compound & case & method & remark & result \\
\hline
gas-phase ligand exchange Ru(C2H5)Cp(CO)2 + AlH3 → RuH(C2H5)(CO)2 + AlH2Cp & - & r2SCAN-D4//ωB97X-D3(BJ) & not checked against measurements & relative enthalpy ΔH of the singlet TS in step 1 of 2 at 298 K (separated reactants as zero) 35.3 kJ/mol \\
Σ3 (112)[11̄0] symmetric tilt grain boundary of CsCl-structured NiAl with substitutional P on Ni sites & number of solute atoms per unit GB area = 2.49 nm⁻² & PBEsol + Landauer transport & the same calculation in r2SCAN missed its lab check on pure metals' clean boundaries; may not be converged & excess specific resistance relative to the clean boundary 0.428 fΩ m²; specific resistance (resistance × area) 0.709 fΩ m²; mean electron reflection probability 42.7 %; ballistic Landauer conductance per unit area 0.6022 ×10¹⁵ S/m² \\
fluorinated rutile SnO2(110), with 4.7 terminal F and 4.7 bridging F per nm² & etch step *SnF + *O + HF(g) + HF(g) → *SnF-F + *O-H + HF(g) (HF splitting its H-F bond over SnF and O, with a second HF as the proton's relay), 1.29 nm² cell & r2SCAN+rVV10 & not checked against measurements; other bonds change too; sensitive to the slab's thickness; the product isn't quite the equation's & reaction energy from separated reactants to separated products 0.95 eV; E(adsorbed products) − E(separated reactants) 0.26 eV; desorption energy of the gas-phase product 0.69 eV \\
amorphous In-Ga-Zn oxide (In:Ga:Zn = 1:3:2) & O atom (neighbours Ga at 1.86 Å (which has 3 O), Zn at 2.08 Å (4 O), In at 2.29 Å (6 O), In at 2.47 Å (6 O); 2.44 Å from the defect) at an O vacancy holding one H (charge +1; as H on metal; the missing O was bonded to 1 In and 3 Ga; nearest metals Ga at 1.6 Å, Ga at 2.3 Å, In at 2.4 Å, Ga at 2.5 Å and Ga at 3.1 Å) & DFT-r2SCAN & such values missed their lab check; a learned potential made the glass & ¹⁷O NMR quadrupolar coupling parameter C_Q -1.35 MHz; electric field gradient asymmetry parameter 0.73 \\